Calculated properties

Compound & Space group & Case & Functional & Remark & Result \\
\hline
sapphire (Al$_2$O$_3$) & - & (Zn$_{\mathrm{Al}}$–V$_{\mathrm{Al}}$) defect complex, charge -1, spin 3/2, about C1 symmetry, nucleus: O with 3 Al at 1.82 to 2.01 Å and 1 Zn at 2.13 Å, 5.6 Å from the atom with the most spin & HSE & the ground state is unsure & isotropic ¹⁷O hyperfine coupling a -8.43 MHz; axial ¹⁷O hyperfine coupling b (A∥ = a + 2b) -5.77 MHz; quadrupole coupling eQVzz/h of ¹⁷O 2.44 MHz; field-gradient asymmetry η 0.45; net spin on the atom (in its Voronoi cell) 0.099 electrons; net s spin on the atom (in its PAW sphere) 0.004 electrons \\
monoclinic HfO$_2$ & - & (In$_{\mathrm{Hf}}$–Nb$_{\mathrm{Hf}}$) defect complex, charge -1, spin 1/2, about C1 symmetry, nucleus: O with 3 Hf at 2.15 to 2.26 Å and 1 Nb at 2.16 Å, 2.16 Å from the atom with the most spin & HSE & - & isotropic ¹⁷O hyperfine coupling a 1.44 MHz; axial ¹⁷O hyperfine coupling b (A∥ = a + 2b) -4.04 MHz; quadrupole coupling eQVzz/h of ¹⁷O -1.08 MHz; field-gradient asymmetry η 0.17; net spin on the atom (in its Voronoi cell) 0.036 electrons; net p spin on the atom (in its PAW sphere) 0.009 electrons \\
monoclinic ZrO2 & P21/c & Co on Zr's site, charge -2, spin 3/2, about C1 symmetry, nucleus: O with 3 Zr at 2.10 to 2.22 Å and 1 Co at 2.25 Å, 2.25 Å from the atom with the most spin & PBEsol on HSE06 geometries & - & isotropic ¹⁷O hyperfine coupling a -9.95 MHz; axial ¹⁷O hyperfine coupling b (A∥ = a + 2b) -3.14 MHz; quadrupole coupling eQVzz/h of ¹⁷O -0.84 MHz; net spin on the atom (in its Voronoi cell) 0.049 electrons \\
HfZrO$_4$ & Pc, no. 7 & (F$_{\mathrm{O}}$–Ti$_{\mathrm{Hf}}$) defect complex, polar orthorhombic phase, Hf and Zr in alternate (001) planes, charge 0, spin 1/2, on the O site with 2 Hf and 1 Zr at a mean 2.11 Å, about C1 symmetry, nucleus: O with 1 Hf at 2.02 Å, 1 Zr at 2.11 Å and 1 Ti at 2.12 Å, 2.12 Å from the atom with the most spin & PBEsol on HSE06 geometries & - & isotropic ¹⁷O hyperfine coupling a 3.13 MHz; axial ¹⁷O hyperfine coupling b (A∥ = a + 2b) -2.02 MHz; quadrupole coupling eQVzz/h of ¹⁷O 1.54 MHz; net spin on the atom (in its Voronoi cell) 0.019 electrons \\